Relaxed structures from a DFT study of a Si vacancy near the interface of SiO2 on Si0.75Ge0.25(110) strained to Si

They can include metastable forms and reference structures, such as a clean host or a free molecule. Learned potentials proposed many of the starting structures, and made any amorphous part.

A periodic cell (Ge24H6O73Si127, charge +1, net moment 1 μB), relaxed in HSE06:
230
Lattice="10.8886 0 0 0 11.5491 0 -0.1192 0.8476 31.2664" pbc="T T T"
Si 1.518 4.099 0.569
Si 7.958 6.091 0.648
Si 1.499 0.328 0.656
Si 7.932 2.176 0.668
Si 2.861 6.047 0.74
Si 1.471 7.91 0.683
Si 2.729 9.89 0.746
Si 2.908 2.206 0.804
Si 8.062 9.945 0.825
Si 6.627 0.23 0.875
Si 6.679 4.147 0.861
Si 6.7 8.046 0.864
Si -0.006 0.31 2.53
Si 9.495 2.216 2.488
Si 0.019 4.135 2.476
Si 9.488 6.03 2.482
Ge 0.012 7.952 2.596
Si 9.535 9.928 2.64
Si 3.986 9.918 2.732
Si 5.356 0.252 2.813
Si 4.057 2.187 2.815
Ge 5.403 4.136 2.838
Si 4.016 6.053 2.803
Ge 5.384 7.999 2.824
Si 8.161 2.207 4.491
Si 1.283 4.175 4.515
Si 8.2 6.05 4.511
Si 1.221 0.283 4.561
Si 6.798 0.291 4.643
Si 1.297 7.945 4.641
Ge 8.19 9.891 4.631
Ge 2.604 2.207 4.657
Si 6.854 4.141 4.683
Si 2.664 6.053 4.724
Si 6.812 7.94 4.701
Ge 2.63 9.911 4.665
Si 10.832 0.247 6.528
Ge 9.455 2.192 6.512
Ge -0.015 4.171 6.518
Si 9.494 6.098 6.481
Si 5.444 0.259 6.561
Ge 4.065 2.212 6.599
Si 5.451 4.152 6.568
Si 0.002 7.958 6.59
Si 5.42 7.975 6.605
Si 4.072 9.902 6.579
Si 9.525 9.877 6.611
Si 4.072 6.049 6.688
Ge 8.117 6.083 8.43
Ge 1.328 0.257 8.475
Si 6.774 0.272 8.481
Si 2.682 2.205 8.527
Si 8.087 2.196 8.489
Si 1.326 4.096 8.531
Si 6.739 4.149 8.494
Si 1.361 7.983 8.542
Si 6.731 8.015 8.543
Si 2.735 9.869 8.513
Si 8.136 9.904 8.504
Ge 2.749 6.007 8.798
Si 9.454 2.175 10.387
Si 10.833 4.056 10.409
Ge 9.54 6.062 10.394
Si -0.012 8.038 10.429
Si 9.49 9.921 10.411
Ge 5.421 11.811 10.443
Si 10.842 11.818 10.435
Si 3.965 2.2 10.465
Ge 5.379 4.099 10.458
Si 5.434 8.001 10.496
Si 4.019 9.857 10.474
Ge 2.769 6.022 11.964
Si 8.1 2.198 12.29
Si 1.339 4.102 12.284
Si 1.355 7.992 12.324
Si 1.327 11.794 12.349
Si 2.659 2.168 12.395
Si 6.755 4.14 12.403
Ge 8.137 6.074 12.373
Si 6.744 8.009 12.432
Si 2.704 9.896 12.411
Ge 8.164 9.916 12.381
Si 6.759 11.845 12.408
Ge 4.1 6.074 14.124
Ge 9.525 2.251 14.205
Si 4.051 2.172 14.286
Si 5.41 4.077 14.304
Si 0.044 4.181 14.258
Si 9.543 6.071 14.285
Si 0.023 7.956 14.299
Si 9.514 9.851 14.345
Ge 0.008 11.789 14.331
Si 5.408 11.826 14.318
Si 5.422 8.037 14.368
Si 4.026 9.922 14.376
Si 1.475 4.109 16.122
Si 2.746 6.043 16.125
Si 2.785 2.173 16.244
Ge 8.21 2.207 16.23
Si 6.747 4.104 16.224
Ge 8.087 6.064 16.172
Si 8.091 9.892 16.226
Si 6.779 11.823 16.22
Ge 1.317 7.971 16.326
Si 1.353 11.861 16.316
Si 6.683 8.014 16.371
Si 2.706 9.932 16.354
Si 0.196 4.2 18.04
Si 9.528 5.946 18.029
Si 9.67 2.337 18.146
Si 4.046 5.988 18.103
Si 9.416 9.97 18.146
Si 4.14 2.183 18.179
Si 5.459 4.115 18.19
Si 10.675 7.976 18.219
Si -0.035 11.82 18.239
Si 5.477 11.796 18.183
Si 5.275 7.95 18.355
Si 4.001 9.992 18.358
O 8.639 2.774 19.35
O 8.614 5.515 19.331
H 3.224 2.173 19.356
O 3.057 5.952 19.411
O 6.4 4.128 19.543
O 1.022 4.316 19.471
O 8.539 10.114 19.534
O 6.452 11.727 19.502
O 0.852 11.595 19.601
O 3.132 10.317 19.727
O 6.058 7.669 19.791
Si 7.973 4.144 19.912
Si 1.924 5.327 20.37
Si 7.436 10.861 20.446
Si 0.308 7.923 20.499
Si 1.776 10.669 20.561
O 1.055 6.553 20.955
O 1.101 9.258 20.951
H 9.878 7.945 21.155
Si 6.106 8.192 21.321
O 6.656 9.71 21.265
O 8.268 4.14 21.469
O 8.085 11.891 21.501
O 2.56 4.528 21.604
O 1.945 11.47 21.938
O 4.635 8.233 22.005
O 6.992 7.224 22.286
O 3.068 2.111 22.546
O 4.963 3.956 22.549
Si 3.366 3.689 22.701
Si 8.718 4.599 22.932
Si 7.708 0.822 23.002
O 6.62 2.005 23.006
O 9.178 6.157 23.005
Si 2.075 0.987 23.147
O 9.951 3.706 23.438
Si 8.101 7.272 23.489
O 0.704 1.691 23.639
Si 6.085 3.404 23.59
Si 4.453 8.35 23.613
O 8.424 8.862 23.663
O 9.039 1.258 23.776
O 7.361 4.376 23.803
O 7.021 11.15 23.766
O 3.229 9.311 23.983
Si 10.204 2.288 24.179
O 2.94 4.059 24.228
O 4.097 6.884 24.216
O 5.836 8.91 24.252
Si 7.238 9.709 24.413
O 2.696 11.797 24.45
H 0.402 9.228 24.863
O 0.816 10.09 24.852
O 5.332 3.268 25.026
Si 2.412 10.29 24.98
O 7.838 6.847 25.051
Si 3.885 3.802 25.529
Si 3.594 6.702 25.747
O 10.113 2.549 25.784
O 1.993 6.962 25.866
O 7.601 9.939 25.968
O 10.285 7.164 26.161
O 3.99 5.231 26.285
Si 8.806 6.484 26.301
O 9.067 4.892 26.356
O 3.242 2.697 26.501
O 2.908 10.043 26.509
H 6.636 12.25 26.497
O 4.358 7.832 26.597
Si 9.474 3.452 26.965
Si 0.806 7.053 26.955
Si 6.778 10.887 27.007
O 5.343 10.228 27.245
Si 4.081 9.259 27.303
O 8.116 7.045 27.648
O 8.153 2.814 27.665
O 1.399 1.319 27.832
Si 2.668 2.305 27.945
O 0.888 5.798 27.939
O 1.018 8.335 27.901
O 10.504 3.608 28.208
O 7.515 10.903 28.443
O 9.895 12.043 28.597
O 2.197 3.654 28.712
O 3.776 1.529 28.836
Si 0.814 4.479 28.836
O 9.706 9.445 28.76
O 3.848 8.861 28.864
Si 7.483 3.372 29.028
O 7.408 4.967 28.973
Si 7.426 6.564 29.017
Si 0.568 12.136 28.998
O 5.961 2.866 29.129
O 5.914 7.136 29.126
Si 0.382 9.2 29.087
Si 8.952 10.83 29.119
O 1.138 10.629 29.173
Si 4.813 2.09 29.936
Si 4.764 7.993 29.882
O 8.311 7.008 30.317
O 0.688 1.34 30.43
O 8.329 2.935 30.355
O 0.581 4.857 30.395
O 0.515 8.521 30.548
O 3.803 7.005 30.74
O 8.842 10.918 30.725
O 5.512 0.93 30.818
O 3.992 3.059 30.938
O 5.519 9.019 30.878
H 3.568 10.756 30.885
H 5.576 5.03 31.021

A periodic cell (Ge24H6O73Si127), relaxed in HSE06:
230
Lattice="10.8886 0 0 0 11.5491 0 -0.1192 0.8476 31.2664" pbc="T T T"
Si 1.511 4.043 0.569
Si 1.503 0.266 0.668
Si 7.932 2.11 0.655
Si 2.86 5.988 0.703
Si 7.956 6.028 0.658
Si 1.468 7.852 0.691
Si 2.905 2.147 0.809
Si 6.676 4.079 0.848
Si 2.733 9.827 0.757
Si 8.056 9.881 0.836
Si 6.621 0.167 0.868
Si 6.698 7.979 0.889
Si -0.004 0.228 2.536
Si 9.498 2.129 2.469
Si 0.007 4.056 2.465
Si 9.489 5.964 2.487
Ge 0.013 7.885 2.608
Si 4.022 5.983 2.743
Si 3.984 9.843 2.746
Si 9.529 9.853 2.653
Si 5.357 0.175 2.815
Si 4.047 2.107 2.823
Ge 5.399 4.058 2.82
Ge 5.388 7.929 2.853
Si 8.169 2.109 4.468
Si 1.265 4.09 4.495
Si 8.208 5.979 4.519
Si 1.198 0.182 4.585
Si 6.804 0.199 4.647
Si 6.882 4.049 4.638
Si 2.654 5.966 4.631
Ge 2.584 2.116 4.666
Si 1.296 7.865 4.657
Si 6.814 7.862 4.739
Ge 2.633 9.832 4.685
Ge 8.205 9.795 4.66
Ge 9.451 2.1 6.495
Si 5.488 4.062 6.499
Ge 10.855 4.087 6.5
Si 4.08 5.935 6.524
Si 9.486 6.033 6.504
Si 5.457 0.184 6.572
Ge 4.072 2.136 6.591
Si 5.402 7.876 6.635
Si 4.08 9.824 6.604
Si 10.786 11.676 6.551
Si 0.059 7.846 6.658
Si 9.494 9.729 6.684
Ge 8.076 6.021 8.449
Si 2.659 2.104 8.507
Si 8.108 2.143 8.477
Si 1.357 4.03 8.459
Si 6.735 4.054 8.456
Si 2.743 9.785 8.545
Ge 1.31 11.708 8.474
Si 6.798 11.75 8.493
Si 1.505 7.801 8.595
Si 8.039 9.751 8.579
Ge 2.995 5.762 8.671
Si 6.542 7.846 8.703
Ge 5.123 4.29 10.204
Si 3.992 2.191 10.408
Si 9.492 2.222 10.379
Si 0.028 4.111 10.385
Ge 9.545 6.067 10.392
Si 0.055 8.006 10.44
Si 9.508 9.876 10.412
Ge 5.419 11.807 10.434
Si 10.82 11.819 10.432
Si 4.008 9.87 10.523
Si 5.105 7.807 10.754
Ge 3.038 6.394 12.123
Si 8.04 2.323 12.222
Si 6.604 4.243 12.23
Si 1.529 4.33 12.201
Si 1.317 0.378 12.341
Si 2.691 2.288 12.344
Si 6.784 0.354 12.381
Ge 8.096 6.107 12.352
Si 1.359 8.114 12.392
Ge 8.146 9.939 12.37
Si 2.68 10.036 12.441
Si 6.701 8.045 12.477
Ge 9.527 2.397 14.124
Si 0.12 4.306 14.159
Si 4.063 2.252 14.255
Si 5.414 4.165 14.255
Si 9.539 6.139 14.255
Ge 4.13 6.181 14.313
Si -0.005 8.048 14.319
Si 9.499 9.936 14.342
Ge -0.03 11.898 14.3
Si 5.431 11.909 14.303
Si 4.041 10.008 14.39
Si 5.458 8.131 14.461
Si 1.468 4.183 16.089
Si 2.785 2.248 16.209
Ge 8.255 2.316 16.193
Si 6.755 4.177 16.18
Si 2.724 6.121 16.226
Ge 8.101 6.133 16.162
Si 8.115 9.999 16.242
Si 6.808 11.931 16.207
Ge 1.304 8.054 16.342
Si 1.335 11.947 16.287
Si 6.736 8.112 16.421
Si 2.695 10.018 16.352
Si 0.212 4.269 18.02
Si 9.533 6.002 18.023
Si 4.138 2.254 18.148
Si 9.694 2.407 18.132
Si 5.464 4.18 18.15
Si 4.055 6.055 18.155
Si 10.661 8.043 18.224
Si 9.431 10.053 18.159
Si -0.014 11.894 18.237
Si 5.487 11.875 18.161
Si 4.014 10.064 18.34
Si 5.294 8.019 18.358
H 3.228 2.252 19.33
O 8.653 2.821 19.34
O 8.629 5.563 19.334
O 1.083 4.402 19.427
O 6.41 4.172 19.506
O 3.161 6.003 19.534
O 8.536 10.18 19.541
O 6.436 11.783 19.504
O 0.891 11.672 19.595
O 3.168 10.386 19.73
O 6.062 7.726 19.804
Si 7.976 4.188 19.891
Si 1.949 5.381 20.389
Si 7.422 10.915 20.442
Si 0.315 7.978 20.492
Si 1.8 10.724 20.545
O 1.123 9.312 20.922
O 1.064 6.607 20.952
H 9.904 8.009 21.187
Si 6.106 8.244 21.329
O 6.653 9.764 21.276
O 8.242 4.175 21.458
O 8.067 11.941 21.506
O 2.503 4.548 21.646
O 1.957 11.498 21.943
O 4.638 8.277 22.022
O 6.991 7.269 22.294
O 3.069 2.134 22.577
O 4.938 3.993 22.563
Si 3.342 3.718 22.722
Si 8.7 4.623 22.92
Si 7.688 0.852 23.008
O 6.596 2.03 23.018
O 9.169 6.179 23.003
Si 2.069 1.006 23.155
O 9.93 3.724 23.427
Si 8.101 7.299 23.494
O 0.689 1.71 23.626
Si 6.066 3.433 23.594
Si 4.458 8.372 23.628
O 8.428 8.887 23.678
O 9.02 1.282 23.783
O 7.345 4.403 23.797
O 7.012 11.173 23.776
O 3.232 9.329 24.007
Si 10.193 2.308 24.169
O 4.103 6.9 24.221
O 2.924 4.081 24.254
O 5.84 8.93 24.274
Si 7.24 9.734 24.424
O 2.671 11.812 24.466
H 0.405 9.22 24.892
O 0.809 10.087 24.863
O 5.322 3.29 25.034
Si 2.403 10.303 24.996
O 7.842 6.863 25.055
Si 3.875 3.812 25.547
O 10.117 2.559 25.775
Si 3.593 6.711 25.75
O 1.99 6.957 25.861
O 7.611 9.962 25.977
O 10.286 7.15 26.167
O 9.053 4.885 26.349
O 3.99 5.244 26.3
Si 8.803 6.479 26.303
H 6.655 0.718 26.538
O 3.237 2.696 26.51
O 2.897 10.057 26.526
O 4.349 7.847 26.597
Si 9.465 3.446 26.959
Si 0.808 7.031 26.958
Si 6.782 10.895 27.025
O 5.338 10.246 27.228
Si 4.08 9.273 27.309
O 8.146 2.793 27.647
O 8.116 7.026 27.655
O 1.389 1.294 27.834
Si 2.661 2.279 27.948
O 0.897 5.766 27.929
O 1.024 8.305 27.911
O 10.493 3.595 28.202
O 7.51 10.873 28.466
O 9.89 12.01 28.611
O 2.188 3.623 28.719
O 3.772 1.493 28.825
Si 0.808 4.453 28.837
O 9.706 9.414 28.753
O 3.867 8.87 28.868
Si 7.472 3.337 29.018
O 7.394 4.933 28.954
Si 7.419 6.53 29.019
Si 0.566 12.103 29.005
O 5.953 2.823 29.117
O 5.911 7.115 29.111
Si 0.379 9.169 29.095
Si 8.951 10.794 29.135
O 1.137 10.597 29.168
Si 4.81 2.043 29.932
Si 4.756 7.957 29.875
O 8.322 2.887 30.334
O 8.303 6.958 30.321
O 0.692 1.296 30.439
O 0.569 4.822 30.392
O 0.502 8.49 30.553
O 3.763 6.948 30.666
O 8.849 10.86 30.739
O 5.511 0.876 30.801
O 3.987 3.005 30.936
O 5.497 8.944 30.914
H 3.57 10.694 30.895
H 5.592 4.975 30.991

A periodic cell (Ge24H6O73Si127), relaxed in HSE06:
230
Lattice="10.8886 0 0 0 11.5491 0 -0.1192 0.8476 31.2664" pbc="T T T"
Si 1.512 4.042 0.569
Si 1.504 0.266 0.667
Si 7.934 2.11 0.655
Si 2.861 5.988 0.704
Si 7.957 6.028 0.656
Si 1.469 7.852 0.69
Si 2.906 2.147 0.809
Si 6.678 4.079 0.847
Si 2.734 9.827 0.756
Si 8.059 9.882 0.835
Si 6.622 0.167 0.868
Si 6.699 7.98 0.884
Si -0.002 0.228 2.535
Si 9.499 2.13 2.469
Si 0.009 4.056 2.465
Si 9.491 5.964 2.485
Ge 0.015 7.886 2.608
Si 4.022 5.983 2.744
Si 3.985 9.844 2.745
Si 9.53 9.853 2.653
Si 5.359 0.174 2.815
Si 4.05 2.107 2.822
Ge 5.4 4.059 2.819
Ge 5.388 7.93 2.847
Si 8.169 2.11 4.468
Si 1.269 4.089 4.494
Si 8.209 5.978 4.517
Si 1.2 0.183 4.585
Si 6.806 0.199 4.648
Si 6.882 4.05 4.638
Si 2.655 5.966 4.634
Ge 2.587 2.116 4.666
Si 1.298 7.866 4.657
Si 6.815 7.862 4.731
Ge 2.635 9.833 4.685
Ge 8.207 9.795 4.66
Ge 9.449 2.103 6.496
Si 5.489 4.063 6.501
Ge 10.859 4.085 6.499
Si 4.081 5.935 6.529
Si 9.492 6.03 6.499
Si 10.784 11.68 6.548
Si 5.461 0.184 6.575
Ge 4.073 2.135 6.593
Si 5.403 7.876 6.626
Si 4.082 9.826 6.604
Si 0.061 7.846 6.657
Si 9.497 9.73 6.682
Ge 8.084 6.016 8.444
Si 2.66 2.104 8.508
Si 8.11 2.147 8.482
Si 1.357 4.03 8.46
Si 6.734 4.056 8.458
Si 2.738 9.791 8.542
Ge 1.305 11.713 8.471
Si 6.803 11.75 8.497
Si 1.506 7.802 8.596
Si 8.046 9.75 8.58
Ge 2.993 5.762 8.676
Si 6.558 7.842 8.679
Ge 5.118 4.295 10.206
Si 3.993 2.193 10.41
Si 9.497 2.227 10.384
Si 0.036 4.117 10.392
Ge 9.546 6.068 10.393
Si 0.06 8.002 10.444
Si 9.513 9.873 10.416
Ge 5.421 11.81 10.436
Si 10.82 11.82 10.434
Si 3.989 9.896 10.522
Ge 5.065 7.763 10.772
Si 8.041 2.324 12.223
Si 6.604 4.244 12.231
Si 1.542 4.35 12.209
Si 2.993 6.373 12.165
Si 1.312 0.38 12.347
Si 2.69 2.292 12.345
Si 6.785 0.354 12.382
Ge 8.103 6.102 12.358
Si 1.379 8.086 12.394
Ge 8.149 9.941 12.373
Si 2.673 10.036 12.444
Si 6.719 8.041 12.505
Ge 9.524 2.399 14.126
Si 0.122 4.303 14.164
Si 4.062 2.251 14.255
Si 5.406 4.169 14.251
Si 9.544 6.135 14.261
Ge 4.107 6.182 14.284
Si 0 8.044 14.317
Si 9.503 9.934 14.343
Ge -0.033 11.901 14.305
Si 5.432 11.91 14.303
Si 4.041 10.009 14.389
Si 5.451 8.126 14.466
Si 1.47 4.18 16.094
Si 2.786 2.247 16.211
Ge 8.248 2.32 16.192
Si 6.747 4.181 16.178
Si 2.724 6.12 16.218
Ge 8.099 6.132 16.164
Si 8.112 9.993 16.239
Si 6.808 11.928 16.206
Ge 1.304 8.052 16.342
Si 1.335 11.947 16.29
Si 6.729 8.108 16.426
Si 2.695 10.017 16.351
Si 0.21 4.267 18.022
Si 9.531 6.002 18.025
Si 4.139 2.252 18.149
Si 9.688 2.406 18.131
Si 5.461 4.182 18.151
Si 4.052 6.056 18.15
Si 10.661 8.041 18.225
Si 9.427 10.049 18.157
Si -0.018 11.892 18.237
Si 5.488 11.873 18.161
Si 4.012 10.064 18.34
Si 5.291 8.018 18.362
H 3.228 2.249 19.331
O 8.649 2.82 19.341
O 8.63 5.564 19.338
O 1.075 4.397 19.434
O 6.409 4.175 19.505
O 3.146 6.006 19.521
O 8.534 10.176 19.54
O 6.436 11.78 19.505
O 0.882 11.669 19.597
O 3.165 10.389 19.728
O 6.058 7.723 19.808
Si 7.975 4.189 19.892
Si 1.944 5.381 20.388
Si 7.422 10.913 20.442
Si 0.314 7.978 20.494
Si 1.797 10.724 20.545
O 1.125 9.31 20.925
O 1.06 6.605 20.955
H 9.903 8.012 21.19
Si 6.104 8.243 21.331
O 6.652 9.762 21.277
O 8.24 4.174 21.459
O 8.068 11.938 21.506
O 2.51 4.55 21.642
O 1.956 11.499 21.943
O 4.635 8.279 22.023
O 6.987 7.268 22.297
O 3.07 2.136 22.574
O 4.941 3.992 22.562
Si 3.344 3.719 22.72
Si 8.701 4.622 22.92
Si 7.69 0.851 23.007
O 6.598 2.028 23.017
O 9.168 6.179 23.002
Si 2.071 1.008 23.154
O 9.932 3.725 23.426
Si 8.099 7.298 23.494
O 0.692 1.711 23.628
Si 6.067 3.432 23.593
Si 4.454 8.374 23.628
O 8.426 8.886 23.678
O 9.023 1.282 23.78
O 7.347 4.401 23.799
O 7.014 11.174 23.777
O 3.226 9.326 24.007
Si 10.194 2.308 24.168
O 4.103 6.9 24.22
O 2.925 4.082 24.251
O 5.836 8.934 24.274
Si 7.238 9.734 24.425
O 2.675 11.813 24.465
H 0.4 9.229 24.889
O 0.807 10.094 24.868
O 5.323 3.287 25.033
Si 2.403 10.305 24.997
O 7.84 6.862 25.055
Si 3.876 3.812 25.545
Si 3.594 6.71 25.749
O 10.117 2.559 25.773
O 1.99 6.956 25.861
O 7.609 9.961 25.977
O 10.286 7.148 26.166
O 9.052 4.884 26.349
O 3.991 5.243 26.298
Si 8.802 6.478 26.303
O 3.236 2.697 26.507
O 2.9 10.058 26.526
H 6.652 12.266 26.537
O 4.35 7.847 26.596
Si 9.465 3.445 26.959
Si 0.808 7.031 26.957
Si 6.782 10.894 27.026
O 5.339 10.243 27.234
Si 4.08 9.271 27.31
O 8.147 2.791 27.647
O 8.116 7.027 27.655
O 1.392 1.294 27.832
Si 2.662 2.279 27.946
O 0.897 5.767 27.929
O 1.024 8.306 27.909
O 10.494 3.594 28.201
O 7.512 10.875 28.465
O 9.892 12.011 28.609
O 2.19 3.624 28.717
O 3.774 1.494 28.823
Si 0.809 4.453 28.836
O 9.707 9.415 28.752
O 3.864 8.865 28.867
Si 7.474 3.336 29.018
O 7.398 4.933 28.952
Si 7.42 6.53 29.018
Si 0.568 12.103 29.004
O 5.954 2.824 29.117
O 5.91 7.111 29.109
Si 0.38 9.169 29.093
Si 8.953 10.795 29.134
O 1.139 10.597 29.166
Si 4.811 2.044 29.931
Si 4.757 7.955 29.874
O 8.324 2.887 30.334
O 8.304 6.959 30.319
O 0.694 1.296 30.437
O 0.57 4.821 30.392
O 0.503 8.49 30.551
O 3.767 6.948 30.671
O 8.851 10.862 30.739
O 5.512 0.877 30.801
O 3.987 3.006 30.935
O 5.502 8.946 30.907
H 3.571 10.693 30.894
H 5.595 4.973 30.989

A periodic cell (Ge24H6O73Si127, charge -1, net moment 1 μB), relaxed in HSE06:
230
Lattice="10.8886 0 0 0 11.5491 0 -0.1192 0.8476 31.2664" pbc="T T T"
Si 1.527 4.06 0.575
Si 1.52 0.284 0.67
Si 7.954 2.13 0.662
Si 2.879 6.005 0.709
Si 7.98 6.049 0.656
Si 1.486 7.869 0.7
Si 2.922 2.167 0.814
Si 2.752 9.846 0.76
Si 8.077 9.901 0.839
Si 6.642 0.188 0.877
Si 6.7 4.101 0.851
Si 6.718 7.999 0.882
Si 0.019 0.253 2.537
Si 9.519 2.154 2.477
Si 0.031 4.08 2.476
Si 9.51 5.985 2.488
Ge 0.034 7.907 2.617
Si 4.042 6.004 2.747
Si 4.006 9.865 2.747
Si 9.551 9.877 2.652
Si 5.379 0.198 2.821
Si 4.073 2.133 2.823
Ge 5.424 4.083 2.823
Ge 5.41 7.95 2.843
Si 8.191 2.134 4.479
Si 1.292 4.118 4.509
Si 8.231 6.002 4.522
Si 1.234 0.218 4.579
Si 6.902 4.073 4.647
Si 2.684 5.993 4.643
Si 6.824 0.224 4.656
Ge 2.616 2.149 4.668
Si 1.321 7.888 4.665
Si 6.836 7.887 4.727
Ge 8.23 9.822 4.661
Ge 2.655 9.857 4.686
Ge 9.47 2.131 6.511
Ge -0.003 4.113 6.521
Si 5.504 4.091 6.508
Si 4.101 5.965 6.545
Si 9.516 6.054 6.505
Si 10.829 11.72 6.541
Si 5.47 0.206 6.579
Ge 4.089 2.162 6.605
Si 5.437 7.906 6.626
Si 4.098 9.842 6.606
Si 0.088 7.869 6.668
Si 9.553 9.777 6.663
Ge 8.097 6.054 8.439
Si 6.805 0.232 8.503
Si 2.67 2.126 8.52
Si 8.103 2.179 8.484
Si 1.377 4.058 8.493
Si 6.735 4.098 8.473
Si 8.111 9.819 8.538
Ge 1.33 11.724 8.481
Si 1.526 7.809 8.617
Si 6.648 7.946 8.648
Si 2.76 9.797 8.55
Ge 3.04 5.784 8.717
Ge 5.093 4.35 10.213
Si 3.989 2.227 10.428
Si 9.482 2.218 10.387
Si 0.017 4.096 10.411
Ge 9.548 6.063 10.395
Si 9.526 9.879 10.414
Ge 5.401 11.825 10.439
Si 10.827 11.821 10.438
Si 0.062 7.998 10.459
Si 4.047 9.849 10.511
Si 5.232 7.831 10.6
Ge 2.951 6.231 12.077
Si 8.016 2.323 12.228
Si 6.584 4.255 12.236
Si 1.434 4.27 12.286
Si 1.333 11.87 12.342
Si 6.773 0.347 12.38
Si 2.658 2.261 12.355
Ge 8.087 6.111 12.351
Si 1.355 8.022 12.42
Si 6.696 8.053 12.424
Ge 8.148 9.937 12.37
Si 2.678 9.954 12.42
Ge 9.477 2.348 14.152
Si 0.044 4.246 14.206
Si 4.046 2.232 14.254
Si 5.378 4.161 14.257
Si 9.513 6.117 14.266
Ge 4.049 6.152 14.281
Si -0.032 8.029 14.321
Si 9.482 9.918 14.349
Ge -0.038 11.871 14.295
Si 5.407 11.884 14.298
Si 5.419 8.085 14.406
Si 4.025 9.975 14.374
Si 1.443 4.16 16.104
Si 2.766 2.228 16.209
Ge 8.204 2.273 16.21
Si 6.724 4.153 16.179
Si 2.708 6.097 16.237
Ge 8.068 6.111 16.164
Si 8.077 9.969 16.236
Si 6.762 11.894 16.218
Ge 1.282 8.027 16.341
Si 2.677 9.99 16.34
Si 1.322 11.924 16.285
Si 6.69 8.082 16.385
Si 0.188 4.247 18.028
Si 9.507 5.982 18.022
Si 9.665 2.383 18.131
Si 9.401 10.03 18.147
Si 4.111 2.233 18.153
Si 5.439 4.159 18.152
Si 4.025 6.03 18.166
Si 10.638 8.024 18.222
Si 5.447 11.848 18.169
Si -0.039 11.87 18.226
Si 5.267 7.995 18.343
Si 3.981 10.034 18.336
H 3.2 2.237 19.336
O 8.611 5.541 19.343
O 8.637 2.794 19.357
O 1.046 4.388 19.449
O 6.39 4.147 19.51
O 8.516 10.17 19.539
O 6.402 11.763 19.516
O 3.143 5.981 19.558
O 0.852 11.649 19.598
O 3.126 10.345 19.729
O 6.055 7.723 19.792
Si 7.956 4.165 19.888
Si 1.919 5.369 20.398
Si 7.403 10.903 20.437
Si 0.282 7.963 20.49
Si 1.764 10.702 20.541
O 1.077 9.301 20.946
O 1.038 6.599 20.964
H 9.87 7.987 21.187
Si 6.098 8.232 21.315
O 6.646 9.751 21.287
O 8.217 4.156 21.461
O 8.051 11.931 21.503
O 2.47 4.538 21.664
O 1.941 11.488 21.936
O 4.63 8.263 22.015
O 6.978 7.257 22.29
O 3.059 2.126 22.584
O 4.922 3.989 22.566
Si 3.325 3.711 22.726
Si 8.688 4.613 22.912
Si 7.676 0.847 23
O 6.583 2.025 23.016
O 9.16 6.168 22.993
Si 2.056 0.994 23.147
O 9.921 3.72 23.424
Si 8.094 7.292 23.481
O 0.677 1.698 23.624
Si 6.056 3.431 23.589
Si 4.454 8.364 23.618
O 8.42 8.881 23.663
O 9.006 1.281 23.78
O 7.336 4.399 23.799
O 7.003 11.172 23.777
O 3.225 9.315 24
Si 10.182 2.303 24.164
O 4.105 6.893 24.22
O 2.916 4.074 24.262
O 5.832 8.927 24.268
Si 7.234 9.728 24.412
O 2.658 11.8 24.46
H 0.411 9.193 24.853
O 0.806 10.063 24.879
O 5.32 3.287 25.033
O 7.848 6.863 25.048
Si 2.401 10.29 24.992
Si 3.875 3.811 25.549
O 10.114 2.557 25.771
Si 3.6 6.711 25.751
O 1.998 6.963 25.865
O 7.614 9.951 25.965
O 10.295 7.153 26.162
O 9.064 4.888 26.346
O 3.992 5.243 26.301
Si 8.811 6.483 26.297
O 3.246 2.695 26.515
O 2.908 10.054 26.519
H 6.673 12.264 26.521
O 4.361 7.847 26.593
Si 9.473 3.449 26.959
Si 0.814 7.037 26.96
Si 6.796 10.893 27.013
O 5.348 10.251 27.22
Si 4.092 9.274 27.304
O 8.155 2.799 27.649
O 8.126 7.035 27.647
O 1.404 1.299 27.835
O 0.902 5.771 27.928
O 1.03 8.309 27.915
Si 2.673 2.284 27.956
O 10.506 3.599 28.197
O 7.526 10.877 28.45
O 9.904 12.018 28.604
O 2.198 3.632 28.718
O 3.786 1.503 28.833
Si 0.817 4.459 28.841
O 9.718 9.422 28.754
O 7.411 4.944 28.944
O 3.88 8.875 28.862
Si 7.484 3.349 29.021
Si 7.433 6.542 29.016
Si 0.578 12.111 29.008
O 5.963 2.839 29.113
O 5.923 7.122 29.102
Si 0.391 9.176 29.101
Si 8.964 10.803 29.131
O 1.15 10.604 29.163
Si 4.825 2.06 29.938
Si 4.774 7.969 29.874
O 8.336 2.902 30.334
O 8.319 6.973 30.312
O 0.706 1.306 30.437
O 0.581 4.831 30.394
O 0.517 8.504 30.558
O 3.784 6.966 30.67
O 8.857 10.881 30.731
O 5.533 0.897 30.805
O 4 3.027 30.932
O 5.528 8.964 30.894
H 3.58 10.711 30.889
H 5.621 4.991 30.989
